Calculated properties

KSrPdAg in Amm2
functional: PBEsol
formation energy: -0.1 eV per atom

Ir-Pt-Zn compound IrPt2Zn in P4/mmm, tetragonal
functional: r2SCAN
formation energy: -0.2 eV per atom

SnPtS4 (tin platinum sulfide) in P3m1, trigonal, 2 + 2 superlattice
functional: r2SCAN+rVV10
remark: doubtful: it includes the strain energy of another functional's geometry
formation energy: -0.5 eV per atom

Ag2Br6GeSn in R3, rhombohedral
functional: SCAN+rVV10
remark: doubtful: it includes the strain energy of another functional's geometry
formation energy: -0.7 eV per atom

HI2K in P6_3/mmc, hexagonal
functional: r2SCAN+D3(BJ)
formation energy: -1.0 eV per atom

HfSe2Te2Ti in P-3m1, trigonal
functional: optB88-vdW
formation energy: -1.0 eV per atom

Mg4PbS2Se2Te in Cm, monoclinic
functional: r2SCAN
formation energy: -1.2 eV per atom

NaMgSb in P4/nmm
functional: LAK
formation energy: -0.5 eV per atom

Ni4InGe3 in Im-3m
functional: optB86b-vdW
formation energy: -0.1 eV per atom

Mg-In compound MgIn2 in R32, rhombohedral
functional: LDA
formation energy: 0.0 eV per atom

CN2Ti2V in Cm, monoclinic
functional: LDA
remark: doubtful: it includes the strain energy of another functional's geometry
formation energy: -1.2 eV per atom

WTiSi4 (tungsten titanium silicide) in P4/nmm, tetragonal
functional: r2SCAN
formation energy: -0.3 eV per atom

YPd2P2 (yttrium palladium phosphide) in P4/mmm, tetragonal
functional: LDA
formation energy: -1.0 eV per atom

La-Ag-Au compound La2AgAu in R-3m, rhombohedral
functional: r2SCAN+SOC
formation energy: -0.4 eV per atom

InAsS in P21/m
functional: LDA
formation energy: -0.4 eV per atom

Zr-Ta-Pt compound ZrTaPt in P4/nmm, tetragonal
functional: HSE06
formation energy: -0.6 eV per atom